Calculated properties

R3m-structured InGaZnO4 with 4.9×10²⁰ W atoms per cubic centimeter in place of 4% of its Ga atoms, crystal with Ga and Zn in separate layers, periodic array of neutral dopants, at the undoped r2SCAN lattice, site symmetry 3m, no spin-orbit coupling
functional: TASK on r2SCAN geometries
remark: the same calculation in HSE06 missed its lab check; another form is close in energy, and other methods may prefer it
rise of the absorption edge (undoped host with as many electrons in rigid bands): 0.721 eV
optical effective mass (undoped host with as many electrons in rigid bands): 0.369 m_e
unscreened plasma energy (undoped host with as many electrons in rigid bands): 1.35 eV

a-SiO2 with surface Si–CH3 groups (4.1 nm⁻²), one impact of a neutral 15 eV Ar atom, incident along the normal, aimed at a point 0.1 Å from the highest Si atom, on a line that passes 1.28 Å from H 1.7 Å above the top and 1.40 Å from C 0.8 Å above the top, slab at 0 K, depths below the host's highest atom, negative above it
functional: r2SCAN molecular dynamics
remark: the total energy wasn't well conserved; one trajectory, not a mean; a learned potential made the glass
gain in potential energy (at 196 fs): 6.14 eV
gain in potential energy (at 519.7 fs): 3.23 eV

amorphous In-Ga-Zn oxide (In:Ga:Zn = 2:1:3), Ga atom (with a share of the trapped electrons; neighbours O at 1.87, 1.88 and 1.91 Å; nearest metal In at 2.58 Å; 2.49 Å from the defect) at interstitial H (charge -1; as a hydroxyl; nearest metals Zn at 2.4 Å, Ga at 2.5 Å, Ga at 2.5 Å, Ga at 2.6 Å and Zn at 3.3 Å)
functional: LAK ΔSCF on r2SCAN geometries
remark: not checked against measurements; a learned potential made the glass; metals trap two of the electrons, and in HSE06 such forms are almost never as stable as charge +1; includes a lasting rearrangement of the glass; without the cell's charged background, about 0.2 eV higher per unit of positive charge
core-level Ga 2p binding-energy shift (relative to its element's mean in the defect-free film): -0.39 eV

HI adsorbed on Mo(110) precovered with 2.3 acac per nm², 1.75 nm² cell, acac: acetylacetonate
functional: optB88-vdW//rev-vdW-DF2
remark: the same calculation in rev-vdW-DF2 missed its lab check on clean surfaces; the layer has a lower arrangement that the search missed
adsorption energy (negative if bound): -0.51 eV

HfF4(100) with one added HfF4 unit, reaction Hf(CO)2* + 4 F* → HfF4(CO)2(g) at the added Hf atom (originally bonded to 6 F), 1.52 nm² cell
functional: HSE06-D3(BJ)//r2SCAN+rVV10
remark: not checked against measurements
desorption energy of the etch product: 1.97 eV

Ru (Fm-3m), in shear on (001) along [100], other stresses relaxed
functional: GGA-PBEsol
remark: past the first instability in r2SCAN
true shear stress (at 22.8% shear strain): 39.3 GPa
true shear stress (at 23.6% shear strain): 38.5 GPa
true shear stress (at 24.5% shear strain): 37.2 GPa

rock salt GaN with Be on 8.33% of the cation sites and Ge on 8.33% of the cation sites, stress-free, one quasi-random Ga40Be4Ge4N48 cell
functional: HSE06 on r2SCAN+rVV10 geometries
remark: not checked against measurements
highest filled level relative to the wurtzite phase's (aligned at the anions): -0.08 eV
lowest empty level relative to the wurtzite phase's (aligned at the anions): -1.07 eV

bilayer van der Waals heterostructure of MgBr2 on SnSe2 in the antiparallel AbC AcB configuration, sites lettered from the bottom, anions in capitals, strained to a common lattice
functional: optB86b-vdW
remark: not checked against measurements
valence band maximum relative to the vacuum above: -5.964 eV
conduction band minimum relative to the vacuum above: -5.235 eV

AlTa2C (P6_3/mmc, hexagonal), Au substituting for C
functional: RPBE on r2SCAN geometries
remark: not checked against measurements
solution energy (against bulk Au and diamond): 7.93 eV

gaseous Ru(CO)3(OH2), name: aquatricarbonylruthenium
functional: G0W0@ωB97X-D3(BJ)//ωB97X-D3(BJ)
remark: not checked against measurements
binding energy of occupied level 1 (counted from the highest, with levels of like energy grouped): 7.5 eV
binding energy of occupied level 2 (counted from the highest, with levels of like energy grouped): 7.8 eV
binding energy of occupied level 3 (counted from the highest, with levels of like energy grouped): 8.4 eV
binding energy of occupied level 4 (counted from the highest, with levels of like energy grouped): 9.4 eV
binding energy of occupied level 5 (counted from the highest, with levels of like energy grouped): 13.9 eV
binding energy of occupied level 6 (counted from the highest, with levels of like energy grouped): 14.3 eV

a-InGaZnO (In:Ga:Zn = 1:4:1), Zn atom (bonded to 4 O; 3.92 Å from the defect) at interstitial H (charge -1; as a hydroxyl; nearest metals Ga at 2.3 Å, Ga at 2.5 Å, Ga at 2.5 Å, Ga at 2.9 Å and In at 3.3 Å)
functional: HSE06 on r2SCAN geometries
remark: such values missed their lab check; a learned potential made the glass; metals trap two of the electrons, and in HSE06 such forms are almost never as stable as charge +1; includes a lasting rearrangement of the glass
quadrupole coupling C_Q of ⁶⁷Zn: -15.8 MHz

bare Si0.5Ge0.5(100), with buckled dimers (p(2×2)), surface Si atom (bonded to Si and 2 Ge, and to Cl of the adsorbate; 0.7 Å below the adsorbate-free surface's top heavy atom) beside intact adsorbed ZrCl4, coverage 0.82 per nm²
functional: HSE06 ΔSCF on r2SCAN+rVV10 geometries
remark: its lab check passed, but had no case like this; one random arrangement of the alloy
core-level Si 2p3/2 binding energy (from the vacuum level of the adsorbate-free surface, calibrated to one measured line): 104.96 eV
core-level Si 2p3/2 binding-energy shift (relative to the substrate's own line): 0.73 eV

clean Rh(111), Br atom (bonded to Ti, and to 2 Rh of the surface; one of 2 alike) of intact adsorbed TiBr4, coverage 1.01 per nm²
functional: r2SCAN ΔSCF on r2SCAN+rVV10 geometries
remark: its lab check passed, but had no case like this; partly dissociated, with a bond stretched by over 18%
core-level Br 3d5/2 binding energy (from the Fermi level, calibrated to one measured line): 69.05 eV

the gas-phase dissociative electron attachment e⁻ + GaPhCl2 → GaPhCl + Cl⁻
functional: CCSD(T)//ωB97X-D3(BJ)
remark: not checked against measurements
thermochemical threshold energy at 0 K: 0.92 eV

Cl loss from SiBr3Cl* to give SiBr3* and Cl* on the Si-terminated (210) facet of HfSi (axis convention b < c < a)
functional: RPBE//rev-vdW-DF2
remark: the path may rise further; only an estimate, as no saddle converged; further bonds break past the saddle
energy of the transition state relative to the gas-phase reactant: 0.15 eV

H/Si(110) (1 ML, on-top sites), ordered monolayer of the alkene C20H40 (Si-H* + R-CH=CH2 → Si-CH2CH2R*, R = octadecyl), 3.19 molecules per nm², 2 per cell
functional: optB88-vdW on rev-vdW-DF2 geometries
remark: this kind of calculation missed its lab check; such changes were mostly too negative
change in work function on coating (the step in the vacuum level, with no band bending): -0.54 eV

the aqueous cleavage of the Ge-Ge bond of Ge(GeH3)2(OH)-GeH3 (a cluster model of germanium) by OH⁻ with N(CH3)4⁺, 3 further explicit waters, etchant at 1 mol/L, its parts already together, direct path with no adduct
functional: ωB97M-V/SMD//B3LYP-D4
remark: this method missed its lab check; no saddle was found, so a constrained structure stands in for it
Gibbs energy of the first transition state relative to the separated reactants (Ge-O forms and Ge-Ge breaks, 25 °C): 65.8 kJ/mol

reaction Cu(Me-amd)* → Cu* + Me-amd* on Al-terminated θ-CuAl2(001) precovered with 15.7 Al per nm², 1.46 nm² cell, Me-amd: N,N'-dimethylacetamidinate
functional: harmonic transition-state theory on r2SCAN+rVV10//rev-vdW-DF2
remark: the same calculation in rev-vdW-DF2 missed its lab check on clean surfaces' barriers; may be too fast, as any rise to the separated fragments isn't counted
log10 of the reaction probability per collision from the gas (300 °C): 0.0

CH3CH(CH2)CH3 adlayer on the Al/Cu-terminated (001) surface of η2-CuAl (axis setting b < c < a), 1.23 nm² cell
functional: r2SCAN+rVV10//rev-vdW-DF2
remark: not checked against measurements
mean formation energy per adsorbate (5.7 per nm², against CH4(g) and H2(g)): 2.71 eV

ZnO(10-10) (wurtzite), bare then modified, O ⟶ 2 F at 6.0 nm⁻², recoil ejection of ZnF from the surface, kick along the outward normal to the group ZnF as a whole with ligands that it shared with its neighbours, which has 1 Zn-O, 2 Zn-F and 1 F-Zn bonds to the surface and whose Zn lies 0.75 Å below the highest atom, 1.34 nm² cell at 0 K, one trajectory after a recoil of 12.09 eV, the departing fragment being the kicked atoms with any ligands that hung on them, less any that have broken away
functional: r2SCAN molecular dynamics
remark: may be off, as the trajectory didn't conserve energy well
greatest force pulling the departing fragment back: 4.01 eV/Å
rise of the departing fragment at the greatest force: 2.73 Å

clean (100) surface of germanium with p(2×2) ordering of buckled dimers, Cl atom (bonded to Ge of the surface) of the adsorbed product of the step ZrCl4 → ZrCl3* + Cl*, coverage 0.78 per nm²
functional: HSE06 ΔSCF on r2SCAN+rVV10 geometries
remark: not checked against measurements; the product may have lower forms
core-level Cl 2p3/2 binding-energy shift (relative to Cl bonded to Zr in gaseous ZrCl4): -3.02 eV

RuSi (Pm-3m), Ca migration by the vacancy mechanism, on Si's site, paired with a vacancy of Si
functional: r²SCAN
remark: not checked against measurements; activation energies built on it missed their lab check
migration barrier (in all three dimensions): 2.41 eV
top of the highest hop in which the guest moves (above the lowest guest-vacancy pair): 2.41 eV

monoclinic hafnium(IV) oxide, Cu–N complex (Cu_i–N_O), charge -1, spin 1/2, on the O site with 4 Hf at a mean 2.20 Å, about C1 symmetry, nucleus: N with 1 Cu at 2.11 Å and 4 Hf at 2.14 to 2.22 Å, part of the defect, 2.11 Å from the atom with the most spin
functional: PBEsol on HSE06 geometries
remark: this charge is never the stable one
isotropic ¹⁴N hyperfine coupling a: 0.79 MHz
axial ¹⁴N hyperfine coupling b (A∥ = a + 2b): 0.66 MHz
quadrupole coupling eQVzz/h of ¹⁴N: 1.20 MHz
net spin on the atom (in its Voronoi cell): 0.014 electrons

zinc-blende indium monophosphide (F-43m, cubic), Cu substituting for In, charge -2, atom: P with 1 Cu at 2.30 Å and 3 In at 2.53 to 2.54 Å, 2.3 Å from the defect
functional: PBEsol ΔSCF on r2SCAN geometries
remark: such values missed their lab check, which had only other elements; one k-point can split like atoms by about 0.3 eV
core-level P 2p binding-energy shift (relative to the perfect crystal): -0.66 eV

4H-carborundum, Ga–Cl complex (Ga_Si–Cl_C), 4H polytype, charge -1, spin 1/2, on the hexagonal site of C and the hexagonal site of Si, about C1 symmetry, nucleus: Si with 4 C at 1.89 Å and 1 Si at 2.63 Å, 2.63 Å from the atom with the most spin
functional: DD-PBE0 on HSE06 geometries
net spin on the atom (in its Voronoi cell): 0.059 electrons

anatase titanium(IV) oxide (I4_1/amd, tetragonal), N substituting for O, net spin 1 μB at charge +2 and 0 μB at charge +1, in a metastable form at charge +1
functional: r²SCAN
remark: one charge is never the lowest (negative U); it has rearranged away from the named sites; this method missed its lab check
transition level above valence band (+2/+1): 2.05 eV
transition level below conduction band (+2/+1): 0.47 eV

tetragonal rutile tin(IV) oxide, N–In complex (N_O–In_Sn), in its lowest form at each charge
functional: DD-r2SCAN
remark: the pair may not be bound; its two charges lie on unlike sites or axes; not checked against measurements
transition level above valence band (+3/-1): 1.91 eV
pressure coefficient of the transition level's height above the valence band (+3/-1): -4 meV/GPa
pressure coefficient of the transition level's depth below the conduction band (+3/-1): 58 meV/GPa

aqueous cleavage of the Si-O bond of Si(OH)F2-OH by HF2⁻ with NH4⁺, 3 further explicit waters, etchant at 1 mol/L, its parts already together, associative path
functional: ωB97M-V/C-PCM//B3LYP-D4
remark: this method missed its lab check
Gibbs energy barrier at 25 °C (largest rise from the reactants or any minimum reached first): 32.7 kJ/mol
log10 of the Eyring rate per bond in s⁻¹ (25 °C, 1 mol/L of preassociated etchant): 7.1

2H-MoTe2 (P63/mmc), Pt on Mo's site, with the pure elements as reservoirs
functional: rev-vdW-DF2 with HSE06 band edges
remark: not checked against measurements
formation energy with Fermi level in mid gap: 2.02 eV
most stable charge with Fermi level in mid gap: 0.00 e

single manganese atom on the (110) face of copper
functional: r2SCAN+rVV10
energy change on exchange with a surface atom: -0.137 eV

Ge diffusion along the coincidence interface of Cu(111) with Ta-terminated WC-type TaN(0001), matched at 4:3 surface cells, rotated by 30°, TaN strained by -0.6% and -0.6%
functional: r²SCAN
remark: this method missed its lab check; an idealized interface
migration barrier of the pair of substitutional Ge and a vacancy on Cu sites (along [-101]): 0.62 eV
migration barrier of the pair of substitutional Ge and a vacancy on Cu sites (along [1-21]): 0.62 eV

amorphous indium-gallium oxide (2:1 In:Ga), O atom (bonded to 3 In and 1 Ga; 3.77 Å from the defect) at an O vacancy (charge 0; the missing O was bonded to 3 In and 1 Ga; nearest metals In at 2.0 Å, In at 2.1 Å, In at 2.1 Å, Ga at 2.3 Å and Ga at 4.0 Å)
functional: HSE06 on r2SCAN geometries
remark: such values missed their lab check; a learned potential made the glass; it may ionize in a larger cell
quadrupole coupling C_Q of ¹⁷O: 3.01 MHz